{"compound": "(100) In3N2P surface", "space_group": "Imm2", "system": "t_film = 3.7 Å", "method": "PBEsol", "EA [eV]": 3.95}
{"compound": "(100) ordered Mg0.8Zn0.2Se surface", "space_group": "I-4m2", "system": "t_film = 8.3 Å", "method": "r²SCAN", "EA [eV]": 3.31}
{"compound": "BiF2Cl", "system": "(001) film, about 14 Å thick (on the ordered crystal's own axes)", "method": "LDA", "EA [eV]": 5.01}
{"compound": "(001) AgBaSbSe3 surface", "space_group": "P2_1/m", "system": "t_film = 9.0 Å", "method": "HISS+SOC", "EA [eV]": 3.88}